the reaction Al(N(CH3)2)(Cp)* → Al(N(CH3)2)* + (Cp)* on Al/Co-terminated CoAl(110) | rev-vdW-DF2 (remark: this method puts whole depositions too far uphill) | ΔrE for separately adsorbed species 0.06 eV
interstitial H in the Mo(110) subsurface, 8 H* per cell, areal density 14.3 nm⁻², weakest-binding one moved to its minimum-energy site in the first 2.15 Å under the surface, other H* staying adsorbed | rev-vdW-DF2 | lowest of the three H normal-mode frequencies in a rigid host 1123 cm⁻¹ | intermediate frequency among the three frozen-host vibrational modes of the hydrogen atom 1411 cm⁻¹ | wavenumber ν̃ of the highest of three localised hydrogen vibrations in a static lattice 1495 cm⁻¹
H substituting for Se in free-standing monolayer 1T-ZrSe₂ | rev-vdW-DF2 | equilibrium charge state at midgap 1 e
t-HfO₂ (100) slab in vacuum (P42/nmc, 16 cation layers), indices defined for lattice constants 3.6, 3.6, 5.2 Å, nothing adsorbed | r2SCAN+rVV10 (remark: not checked against measurements) | layer-averaged cation Bader charge (cation layer 1 from the surface, mean of top and bottom) 2.60 e | layer-averaged cation Bader charge (cation layer 2 from the surface, mean of top and bottom) 2.63 e | layer-averaged cation Bader charge (cation layer 3 from the surface, mean of top and bottom) 2.64 e | layer-averaged cation Bader charge (cation layer 4 from the surface, mean of top and bottom) 2.67 e | layer-averaged cation Bader charge (cation layer 5 from the surface, mean of top and bottom) 2.66 e | layer-averaged cation Bader charge (cation layer 6 from the surface, mean of top and bottom) 2.68 e
bare TiN(100), inhibitor layer of aniline (bound by aniline → C6H6N* + ½ H2), 1.78 nm² cell | rev-vdW-DF2//r2SCAN+rVV10 (remark: r2SCAN+rVV10 missed its lab check on layers' densities and losses; its electronic state is in doubt) | reaction energy per molecule for raising the grafting density from 3.4 to 3.9 nm⁻² -0.80 eV | reaction energy per molecule for raising the grafting density from 3.9 to 4.5 nm⁻² -0.83 eV | reaction energy per molecule for raising the grafting density from 4.5 to 5 nm⁻² 0.09 eV
orthorhombic hafnium disilicide (HfSi₂) (Cmcm), Si randomly substituted for Hf, 5.9 defects per 100 lattice sites, i.e. 18% of the Hf sublattice | r2SCAN on PBEsol geometries (remark: many defects may have changed form on relaxing) | approximate relative contribution of hafnium to the PDOS at EF 55 % | approximate relative contribution of silicon to the PDOS at EF 45 %
low-density a-InGaZnO₄ (ρ = 4.75 g/cm³), O atom (neighbours Ga at 1.90 Å (which has 4 O), Zn at 2.00 Å (4 O), In at 2.21 Å (5 O), In at 2.51 Å (5 O); 2.5 Å from the defect) at interstitial H (charge -1; as H on metal; nearest metals Ga at 1.6 Å, Ga at 2.0 Å, Ga at 2.8 Å, Zn at 3.3 Å and In at 3.4 Å) | LAK on r2SCAN geometries (remark: such values missed their lab check; a learned potential made the glass; usually not the lowest form at this charge) | nuclear quadrupole coupling constant C_Q of ¹⁷O 3.10 MHz | electric-field-gradient (EFG) asymmetry η 0.70
polar orthorhombic (Pca21) Hf0.5Zr0.5O2 with Yb on 6.25% of the cation sites and compensating vacancies on 1.56% of the O sites, stress-free, one quasi-random Hf15Zr15Yb2O63 cell, uniform polarization reversal through the tetragonal structure | DFT-LDA (remark: not checked against measurements) | ferroelectric switching barrier 39.2 meV per formula unit | energy of the switched state relative to the initial state, with the dopant sites unchanged 10.8 meV per formula unit | half the switched polarization along c 51.8 μC/cm2
clean 2×1-reconstructed Si(001), reaction AsH2C(CH3)3(g) → AsHC(CH3)3* + H* (dissociative adsorption) at facing atoms of two dimer rows (bare Si and bare Si), in-plane supercell area of 2.36 nm² | r2SCAN+rVV10 (remark: a state with two lone dangling bonds may have a lower, spin-polarized form) | change in the cell's outward dipole (with the products adsorbed, from the surface before the step) 0.39 e Å
6R-CaSi2 (R-3m) | GGA-PBEsol (remark: not checked against measurements) | (ħω_p,a)² 10.5 eV² | c-axis Drude plasma energy squared 5.67 eV²
the gas-phase dissociative electron attachment e⁻ + ZrF(OH)3 → Zr(OH)3⁻ + F | CCSD(T)//ωB97X-D3(BJ) (remark: not checked against measurements) | minimum energy thermochemically required for the reaction at 0 K 6.33 eV
monolayer GeSe in the SnS structure, at +4% strain along the armchair axis with the other axis held, in a form with the cell's two metals shifted opposite ways, on the polar form's lattice | r²SCAN (remark: not checked against measurements) | ΔE vs. the polar structure 232.73 meV per 4-atom cell
bare W(110), reaction HfCl4 → HfCl3* + Cl* at a full inhibitor layer of methanethiol (bound by MeSH → CH3S* + ½ H2; 8.1 per nm²), less one molecule per cell,, 1.48 nm² cell | r2SCAN+rVV10 (remark: not checked against measurements; a product has no bond to the surface, and might desorb; other bonds change too; the inhibitors move aside, over an unknown barrier; the reference layer relaxed to a lower form) | final-state energy with products adsorbed, relative to reactants at infinite separation -0.69 eV
breakup of the free negative ion C₂F₃Br⁻ into CF₂CBr⁻ and F fragments, parent molecule: bromotrifluoroethylene | ωB97M-V//ωB97X-D3(BJ) (remark: not checked against measurements) | D(0 K) 3.10 eV
freestanding MgO thin film with (100) surfaces and 8 cation layers derived from the Fm-3m rocksalt structure, pristine surfaces, 2D lattice optimized, areas of the initial as-cut cell | one-shot HSE06 on r2SCAN+rVV10 orbitals and geometries (remark: this method missed its lab check; the k-mesh can miss a band edge) | ionization energy (IE) from the bulk VBM to the mean vacuum level of the two faces 6.18 eV
[NbOCl(OH)₃(H₂O)]⁻(aq) + Cl⁻(aq) + H⁺(aq) ⇌ [NbOCl₂(OH)₂(H₂O)]⁻(aq) + H₂O | r2SCAN-D4/SMD//B3LYP-D4 with no outer waters and a literature proton hydration energy (remark: not checked against measurements, and ωB97M-V/SMD's mean absolute error on binding constants is 8.1 log units) | log K at 25 °C 8.6
B4C (Cm), interstitial N, in the growth that favours it most, with chemical potentials relative to the elements of -2.59 eV for N | r2SCAN with HSE06 band edges (remark: a lower state may be missing; not checked against measurements) | formation energy at the VBM for charge state +1 4.36 eV | formation energy at the VBM for charge state 0 4.35 eV | formation energy at the VBM for charge state -1 5.67 eV | formation energy at the VBM for charge state -2 10.29 eV | defect formation enthalpy with the Fermi energy at midgap 3.78 eV
gas-phase reaction Zn(iPr-amd)(C2H5) → ZnH(iPr-amd) + C2H4, iPr-amd: N,N'-diisopropylacetamidinate | RPBE//PBE0-D3(BJ) (remark: not checked against measurements) | reaction enthalpy at 298 K 78.3 kJ mol⁻¹
gaseous GaMe2(iPr), name: isopropyldimethylgallium | r2SCAN-D4//ωB97X-D3(BJ) (remark: this method's mean absolute error is over its lab check's limit) | vertical IP 8.35 eV
Ru(0001) with one hcp-bound O atom per four top-layer Ru atoms (2×2 periodicity), surface O atom (bonded to 3 Ru, and to Ga of the adsorbate; level with the adsorbate-free surface's top heavy atom) beside intact adsorbed GaEt3, adsorption density 0.99 nm⁻² | r2SCAN on r2SCAN+rVV10 geometries (remark: at best metastable, as a reacted form is lower) | net Bader charge of the oxygen atom in the ground state -1.01 e | Bader charge on O in the core-hole state, including the charge of the hole -0.73 e
MeSH adsorbed on bare anatase TiO2(101), molecular adsorption, coverage 0.86 nm⁻² | r2SCAN+rVV10 | substrate deformation energy E_def,sub 0.14 eV | molecular deformation energy on adsorption 0.02 eV | adsorbate-surface interaction energy E_int at the adsorbed geometry -1.12 eV | nonlocal dispersion contribution to the adsorption energy -0.24 eV | ΔZPE of adsorption 0.06 eV | ω_max of the adsorbate (harmonic) 3152 cm⁻¹
hydroxyl-terminated α-Al₂O₃(0001), 15.3 bridging OH per nm², reaction O-H* + O-BCl2* → (O)2BCl* + HCl (later ligand exchange; following O-H* + BCl3 → O-BCl2* + HCl; the grafted B is bonded to one O of the surface), A = 1.37 nm² per surface cell | transition-state theory on RPBE//r2SCAN+rVV10 (remark: r2SCAN+rVV10 missed its lab check on barriers) | log10(k/s⁻¹) at 100 °C 5.9 | log10(k/s⁻¹) at 200 °C 7.2 | log10(k/s⁻¹) at 300 °C 8.1 | log10(k/s⁻¹) at 400 °C 8.8
amorphous SiO₂ with 4.1 OH per 100 Å² of surface, full inhibitor layer of hexafluoroacetylacetone (enol) (bound by Hhfac + OH* → C5HO2F6* + H2O), in-plane cell area 1.45 nm², areal density of 2.8 molecules/nm² | optB88-vdW//r2SCAN+rVV10 (remark: r2SCAN+rVV10 missed its lab check on layers' densities and losses; one patch of a glass that a learned potential made; the full layer is unfavourable at 200 °C and 100 Pa; the slab has a lower form; this layer may not form) | average reaction energy per molecule 0.07 eV | re-adsorption reaction energy of the least strongly bound molecule 0.25 eV
the gas-phase ligand exchange RhF6 + AlH3 → RhHF5 + AlH2F | PBE0-D3(BJ)//ωB97X-D3(BJ) (remark: not checked against measurements; a species has a lower, rearranged form) | enthalpy of reaction at 298 K -239.1 kJ mol⁻¹